Calculated properties

DFT (r2SCAN) predicts that ScTi2N2 (Immm) has a shear modulus G of 133 GPa and a Young modulus of 321 GPa.

DFT (r2SCAN) gives AuBaO2 (C2/m) a theoretical density of 8.42 g/cm³, an energy relative to the most stable decomposition products of 54 meV per atom and a cohesive energy of the solid of 4.42 eV/atom.

DFT (r2SCAN) predicts that Ge6Ir7Mg4 (Im-3m) has a formation enthalpy of -0.48 eV/atom.

DFT (r2SCAN) predicts that AlLa3Pd3 (Cmcm) has a theoretical density of 7.51 g/cm³, an energy relative to the most stable decomposition products of 32 meV per atom, a cohesive energy of the solid of 4.76 eV/atom and a Fermi-level density of states of 0.81 per eV per atom.

DFT (r2SCAN) gives Sr32TiV7N32 (P1) a calculated band gap of 0.51 eV.

DFT (r2SCAN) predicts that F4Li2Mg (P4_122) has a formation enthalpy of -3.44 eV/atom.

DFT (r2SCAN) predicts that C2Sb2Ti3V (P3m1) has a V/N of 14.6 Å³ per atom.

BEEF-vdW, on RPBE's structures gives the HfN5Y4(31-2) surface (C2/m) (slab: large) a H adsorption energy (BEEF-vdW) of -0.10 eV.

DFT (r2SCAN) gives the Ag2BGaO4(101) surface (I-4) a specific surface energy of 0.59 J m⁻².

DD-RSH-CAM with spin-orbit coupling gives Mg2ZnS3 (Cmc21) a calculated band gap of 5.16 eV.

DFT (r2SCAN) predicts that Co23Rh24AgAs24 (Pm) has a formation enthalpy of -0.23 eV/atom.

r2SCAN+rVV10 gives the titanium monophosphide(10-10) surface (P6_3/mmc) a WF of 4.47 eV.

r2SCAN+rVV10 gives the (100) surface of PbBi2S4 (Pnma) an ionization potential of 5.34 eV.

r2SCAN+rVV10 gives ScTe2 (P-3m1) a shear modulus G of 6 GPa and a Young modulus of 16 GPa.

DFT (r2SCAN) predicts that Ca5MnO6 (C2/m) has a V/N of 13.2 Å³ per atom.

DFT (r2SCAN) gives the Cu5Pd5Sm2(120) surface (Pmmm) a specific surface energy of 1.49 J m⁻².

TDDFT on the F centre (PBE0, in an embedded cluster) predicts that CaCs2F4 (I4/mmm) has a TDDFT ⟨E_abs⟩ of the F center of 2.75 eV, a F-centre excitation energy (lowest band component, TD-DFT) of 2.569 eV and an energy splitting ΔE of the F center's optical absorption band in TDDFT of 0.55 eV.

hybrid DFT (HSE06) gives La16Mo7O48W (Cm) a formation enthalpy of -2.95 eV/atom.

DFT (r2SCAN) gives CaP2Pd2 (I4/mmm) a magnetic moment of 0.00 Bohr magnetons per atom.

DFT (r2SCAN) gives the AlCo4Os(11-2) surface (C2/m) a specific surface energy of 2.49 J m⁻².

DFT (r2SCAN) gives GaNi2S3 (Cc) a formation enthalpy of -0.57 eV/atom.

a learned potential, on slabs that it relaxed and DFT didn't gives MgZrBi (P4/nmm) an average surface energy of the equilibrium crystal shape from slabs relaxed with a machine-learned potential rather than DFT of 0.93 J m⁻², a surface area share of the dominant form in the equilibrium morphology (slabs relaxed by ML potential, not DFT) of 44 %, a flatness of the equilibrium crystal shape from slabs relaxed with a machine-learning potential rather than DFT of 1.8, an elongation of the equilibrium crystal shape from slabs relaxed with a machine-learned potential rather than DFT of 1 and a Wulff shape sphericity (MLIP-relaxed slabs, no DFT relaxation) of 0.86.

DFT (r2SCAN) gives Co2PdPt3 (P4/mmm) a bulk modulus K of 230 GPa.

DFT (r2SCAN) predicts that GeNiSb (Pbca) has a V/N of 17.9 Å³ per atom.

DFT (r2SCAN) predicts that Al3Hf2Li (R-3m) has an RMS Fermi velocity v_F,rms of 4.08 10⁵ m/s, an unscreened plasma frequency along a of 3.09 eV, a b-axis plasma frequency of 3.09 eV and a c-axis plasma energy ħω_p of 2.57 eV.

DFT (r2SCAN) predicts that In3Rh2Sc3 (Cmcm) has a V/N of 20.5 Å³ per atom.

PBE0 gives MgHg2S3 (Imm2) a calculated smallest direct band-gap energy E_g,dir of 2.13 eV, a calculated fundamental gap including spin–orbit effects of 2.12 eV, a theoretical density of 5.83 g/cm³ and an energy relative to the most stable decomposition products of 11 meV per atom.

r2SCAN+rVV10 predicts that AsInTe (Pnma) has a theoretical density of 5.78 g/cm³, an energy relative to the most stable decomposition products of 70 meV per atom and a cohesive energy of the solid of 2.97 eV/atom. Experiment gives AsInTe (cubic) a density of 6.1 g/cm³ (calculated from lattice parameter, X-ray diffraction).

r2SCAN+rVV10 gives zinc-blende GaSb (F-43m) an elongation of the equilibrium crystal shape of 1, a degree of flatness of the equilibrium particle shape of 1, a ⟨γ⟩_Wulff of 0.715 J m⁻², a formation energy of a 5 nm nanoparticle of -0.047 eV/atom and a sphericity of the Wulff shape of 0.95.

DFT (r2SCAN) gives the AlCTa2 MAX phase(0001) surface (remark: on the Al side of (0001), nearest to Al) a r2SCAN H2O* dissociation barrier of 0.32 eV and a H2O dissociation TS energy (r2SCAN) of -0.541 eV.

DFT (r2SCAN) gives MgPd4Si2 (P4_2/mnm) (ISPIN = 1) a calculated band gap of 0.00 eV.

hybrid DFT (HSE06) gives FeSbS (P21/c) a calculated band gap of 1.31 eV.